Calculated properties

LDA run on NiCu2Li (P4/mmm), on the lattice of NiCu2Zn finished: wavenumber of the lowest-lying optical phonon at the Brillouin zone centre (negative if imaginary) = 161.9 cm-1
revPBE run on VTe2, sheet, on the lattice of WTe2 finished: net magnetic moment μ = 0.32 μB per atom
RPBE run on RuRh3 (P63/mmc) finished: average DOS within approximately ±0.2 eV of the Fermi level = 1.481 states/eV per atom
PBEsol run on cubic zirconium platinum germanide ZrPtGe (F-43m) (remark: without LO-TO splitting) finished: maximum zone-center phonon frequency (no LO-TO splitting) = 213 cm-1